Simulation summary

AM05 predicts that Zr substituting for Hf in HfAg3S4 (P-43m) (1 in 4) has an electronic density of states near the Fermi level (within about 0.4 eV) of 0.702 states/eV per atom.
MS-B86bl predicts that Zr2SeTe3 (P-3m1) has an electronic density of states near the Fermi level (within about 0.4 eV) of 0.247 states/eV per atom.
PBEsol gives magnesium copper nickel oxide (Mg5CuNi2O8) (P4/mmm) an electronic density of states near the Fermi level (within about 0.4 eV) of 0.227 states/eV per atom, a spin polarization ratio near the Fermi energy of -4.57 % and a max. atomic spin moment ms of 1.387 μB.
optB88-vdW gives an oxygen dopant on a nitrogen site (O_{N}) in yttrium tantalum nitride (YTaN2) (R-3m) (substitution level 1/14) an electronic density of states near the Fermi level (within about 0.4 eV) of 0.338 states/eV per atom.
optB86b-vdW predicts that alpha-Pt2Si has an electronic density of states near the Fermi level (within about 0.4 eV) of 0.285 states/eV per atom.
BEEF-vdW predicts that intermetallic ScPtNiSn (F-43m) has an electronic density of states near the Fermi level (within about 0.4 eV) of 0.600 states/eV per atom.
HSE12s gives a zinc dopant on an iron site (Zn_{Fe}) in calcium iron nickel silicide (CaFeNiSi2) (I-4m2) (substitution level 1/5) an electronic density of states near the Fermi level (within about 0.4 eV) of 0.281 states/eV per atom.
HSE06 predicts that the neutral cobalt vacancy (V_{Co}) in intermetallic TiWCoPt (Pmmm) (32 atoms per supercell) has an electronic density of states near the Fermi level (within about 0.4 eV) of 0.632 states/eV per atom.
r²SCAN-L predicts that a neutral O vacancy (4-fold site) in SrTa2Nb2O6 (P4/mmm) (33-atom cell) has an electronic density of states near the Fermi level (within about 0.4 eV) of 0.326 states/eV per atom.
r²SCAN gives neutral antisite copper on the aluminum sublattice (Cu_{Al}) in intermetallic PtNi2CuAl4 (Pmmm) (32 atoms per supercell) an electronic density of states near the Fermi level (within about 0.4 eV) of 0.344 states/eV per atom.
LDA gives Ge substituting for Ga (10-fold site) in Sc3Cu2Ga3 (Cmcm) (1 in 18) an electronic density of states near the Fermi level (within about 0.4 eV) of 0.677 states/eV per atom.
r²SCAN predicts that an iron dopant on an indium site (Fe_{In}) (6-fold site) in intermetallic Pt2In3 (P-3m1) (substitution level 1/18) has an electronic density of states near the Fermi level (within about 0.4 eV) of 0.266 states/eV per atom, a spin polarization ratio near the Fermi energy of -13.85 %, a total spin moment per cell of 3.695 μB and a max. atomic spin moment ms of 3.447 μB.